Task: estimate the PBEsol on HSE06 geometries result for a Mg-site vacancy in MgO (charge +2, spin 2, about D4h symmetry, nucleus: Mg with 6 O at 2.00 to 2.25 Å, 2.25 Å from the atom with the most spin, mean of 4 alike) (remark: HSE06, which gave the structure, may spread the hole too far; not a gapped ground state in this method; the isotropic part lacks core polarization).
Answer: A$_{iso}$(²⁵Mg) 0.73 MHz and ²⁵Mg axial hyperfine parameter b (A∥ = a + 2b) -0.13 MHz